First-principles data

At the DFT (PBEsol) level, KCuH$_3$ in I4/mcm (remark: doubtful: the cell's symmetry or starting geometry may have kept it from a lower structure) shows a nearest-neighbor distance averaged over all atoms of 1.829 Å. According to DFT (PBE), ScYN2 in P4/mmm (on the lattice of ScInN2) has a nearest-neighbor distance averaged over all atoms of 2.302 Å and an average distance from the Y site to its 6 nearest neighbors of 2.311 Å. At the DFT-LDA level, ordered Sc$_{0.75}$Al$_{0.25}$N in Cmmm (+2% uniaxial strain along [001], other dimensions held) shows a nearest-neighbor distance averaged over all atoms of 2.164 Å, a shortest Sc–neighbor distance in the first coordination shell of 2.185 Å and a maximum first-shell bond length around scandium of 2.243 Å. At the r2SCAN meta-GGA level, Ga2AlP3 in I-4m2 (on the lattice of Ga2AlAs3) shows a nearest-neighbor distance averaged over all atoms of 2.454 Å and an average distance from the P site to its 4 nearest neighbors of 2.456 Å. At the r2SCAN meta-GGA level, NaSb in P2$_1$/c (-2.4% biaxial strain in the (100) plane, other dimensions held) shows a nearest-neighbor distance averaged over all atoms of 3.009 Å, a shortest Na–neighbor distance in the first coordination shell of 3.165 Å and a maximum first-shell bond length around sodium of 3.589 Å. At the r2SCAN meta-GGA level, PbTiO3 in Pm-3m (on the lattice of PbSnO3) shows a nearest-neighbor distance averaged over all atoms of 2.209 Å and an average distance from the Ti site to its 6 nearest neighbors of 2.040 Å. At the r2SCAN meta-GGA level, NbMoGe$_2$Si$_2$ in Pm (+1.5% biaxial strain in the (001) plane, other dimensions held) shows a nearest-neighbor distance averaged over all atoms of 2.583 Å, a shortest Mo–neighbor distance in the first coordination shell of 2.561 Å and a maximum first-shell bond length around molybdenum of 2.772 Å. According to r2SCAN meta-GGA, hexagonal WSi$_2$ (+2% biaxial strain in the (11-20) plane, other dimensions held) has a nearest-neighbor distance averaged over all atoms of 2.605 Å, a shortest W–neighbor distance in the first coordination shell of 2.617 Å and a maximum first-shell bond length around tungsten of 2.725 Å. According to DFT (PBE), ordered Ba$_{0.5}$Ca$_{0.5}$TiO$_3$ in P4mm (on the lattice of BaSrTi2O6) has a nearest-neighbor distance averaged over all atoms of 2.059 Å and an average distance from the Ca site to its 12 nearest neighbors of 2.792 Å. According to DFT (PBE), D022 TiAl3 in I4/mmm (-2.4% uniaxial strain along [110], other dimensions held) has a nearest-neighbor distance averaged over all atoms of 2.654 Å, a shortest Al–neighbor distance in the first coordination shell of 2.654 Å and a maximum first-shell bond length around aluminum of 2.872 Å. According to DFT (PBE), BaPbSn$_2$O$_6$ in Amm2 (+1.6% biaxial strain in the (001) plane, other dimensions held) has a nearest-neighbor distance averaged over all atoms of 2.202 Å, a shortest Pb–neighbor distance in the first coordination shell of 2.402 Å and a maximum first-shell bond length around lead of 2.402 Å. According to DFT (PBEsol), TaNb2C3 in P3m1 (on the lattice of TaNb2N3) has a nearest-neighbor distance averaged over all atoms of 2.038 Å and an average distance from the C site to its 4 nearest neighbors of 2.047 Å. At the DFT (PBE) level, Fe$_3$NiB$_4$ in Cm (+1% uniaxial strain along [100], other dimensions held) shows a nearest-neighbor distance averaged over all atoms of 1.967 Å, a shortest Ni–neighbor distance in the first coordination shell of 2.117 Å and a maximum first-shell bond length around nickel of 2.244 Å. According to DFT-LDA, Fe$_4$Co$_3$Pd in Im$\bar{3}$m (+3.6% shear strain between [001] and [110]) has a nearest-neighbor distance averaged over all atoms of 2.404 Å, a shortest Pd–neighbor distance in the first coordination shell of 2.404 Å and a maximum first-shell bond length around palladium of 2.487 Å. At the r2SCAN meta-GGA level, Sr$_2$InVO$_6$ in Fm$\bar{3}$m (+1.5% shear strain between [110] and [001]) shows a nearest-neighbor distance averaged over all atoms of 2.080 Å, a shortest V–neighbor distance in the first coordination shell of 1.870 Å and a maximum first-shell bond length around vanadium of 1.870 Å. At the DFT (PBE) level, a sheet of Bi$_2$GaSbTe$_6$ (on the lattice of Bi2InSbTe6) shows a nearest-neighbor distance averaged over all atoms of 2.873 Å, a thickness d from the bottommost to the topmost atom of 7.851 Å and an average distance from the Ga site to its 6 nearest neighbors of 3.183 Å. According to PBE+D3(BJ), PbSiP$_2$ in R3m (+1.6% biaxial strain in the (0001) plane, other dimensions held) has a nearest-neighbor distance averaged over all atoms of 2.353 Å, a shortest P–neighbor distance in the first coordination shell of 2.196 Å and a maximum first-shell bond length around phosphorus of 2.373 Å. According to DFT (PBEsol), PtPdSnSi in Pmc2$_1$ (-1.5% biaxial strain in the (010) plane, other dimensions held) has a nearest-neighbor distance averaged over all atoms of 2.448 Å, a shortest Pt–neighbor distance in the first coordination shell of 2.468 Å and a maximum first-shell bond length around platinum of 2.925 Å. According to DFT (PBE), rock-salt YSb in Fm-3m (on the lattice of YBi) has a nearest-neighbor distance averaged over all atoms of 3.165 Å and an average distance from the Sb site to its 6 nearest neighbors of 3.165 Å. According to DFT (PBE), AlBN$_2$ in P3m1 (+1.5% shear strain between [1-100] and [11-20]) has a nearest-neighbor distance averaged over all atoms of 1.643 Å, a shortest B–neighbor distance in the first coordination shell of 1.523 Å and a maximum first-shell bond length around boron of 1.523 Å. According to DFT (PBE), ordered Ba$_{0.5}$Sr$_{0.5}$TiO$_3$ in Fm$\bar{3}$m (+1.5% shear strain between [110] and [001]) has a nearest-neighbor distance averaged over all atoms of 2.154 Å, a shortest Ba–neighbor distance in the first coordination shell of 2.803 Å and a maximum first-shell bond length around barium of 2.833 Å. At the DFT (PBEsol) level, CoRuSi$_2$Ge$_2$ in R$\bar{3}$m (on the lattice of CoNiSi2Ge2) shows a nearest-neighbor distance averaged over all atoms of 2.297 Å and an average distance from the Ru site to its 8 nearest neighbors of 2.445 Å. At the DFT (PBEsol) level, Pb$_2$TiTaO$_6$ in P4/mmm (+1% uniaxial strain along [100], other dimensions held) shows a nearest-neighbor distance averaged over all atoms of 2.138 Å, a shortest Pb–neighbor distance in the first coordination shell of 2.692 Å and a maximum first-shell bond length around lead of 2.972 Å. According to DFT (PBEsol), PtNiCu$_3$ in R3m (+3% biaxial strain in the (0001) plane, other dimensions held) has a nearest-neighbor distance averaged over all atoms of 2.538 Å, a shortest Pt–neighbor distance in the first coordination shell of 2.640 Å and a maximum first-shell bond length around platinum of 2.688 Å. According to DFT-LDA, ordered Cd$_{0.5}$Hg$_{0.5}$Te in P4/mmm (+1.5% uniaxial strain along [001], other dimensions held) has a nearest-neighbor distance averaged over all atoms of 2.978 Å, a shortest Cd–neighbor distance in the first coordination shell of 2.978 Å and a maximum first-shell bond length around cadmium of 3.020 Å. At the DFT-LDA level, a sheet of HfSSe (+2.25% biaxial strain in its plane) shows a nearest-neighbor distance averaged over all atoms of 2.568 Å, a thickness d from the bottommost to the topmost atom of 2.919 Å, a shortest Hf–neighbor distance in the first coordination shell of 2.523 Å and a maximum first-shell bond length around hafnium of 2.657 Å. According to r2SCAN meta-GGA, TaVN$_2$ in Amm2 (+1.6% biaxial strain in the (001) plane, other dimensions held) has a nearest-neighbor distance averaged over all atoms of 2.130 Å, a shortest N–neighbor distance in the first coordination shell of 2.111 Å and a maximum first-shell bond length around nitrogen of 2.229 Å. At the DFT (PBEsol) level, NbMoRuCo in Pmmm (+1% biaxial strain in the (100) plane, other dimensions held) shows a nearest-neighbor distance averaged over all atoms of 2.685 Å, a shortest Co–neighbor distance in the first coordination shell of 2.685 Å and a maximum first-shell bond length around cobalt of 2.776 Å. At the DFT (PBEsol) level, 4H-ZnS in P6$_3$mc (+4.5% shear strain between [11-20] and [1-100]) shows a nearest-neighbor distance averaged over all atoms of 2.313 Å, a shortest S–neighbor distance in the first coordination shell of 2.312 Å and a maximum first-shell bond length around sulfur of 2.328 Å. According to DFT (PBEsol), a sheet of ordered W$_{0.75}$Mo$_{0.25}$Te$_2$ has a nearest-neighbor distance averaged over all atoms of 2.710 Å, a thickness d from the bottommost to the topmost atom of 3.622 Å, a unit cell dimension a of 6.991 Å and an average distance from the Te site to its 3 nearest neighbors of 2.711 Å. At the DFT (PBEsol) level, SnPbSTe in R3m (on the lattice of HgPbSTe) shows a nearest-neighbor distance averaged over all atoms of 2.681 Å and an average distance from the Sn site to its 4 nearest neighbors of 2.746 Å. According to DFT (PBEsol), Ru$_2$Co$_3$Ni$_3$ in P$\bar{4}$m2 (on the lattice of Fe2Co3Ni3) has a nearest-neighbor distance averaged over all atoms of 2.453 Å and an average distance from the Ru site to its 12 nearest neighbors of 2.463 Å.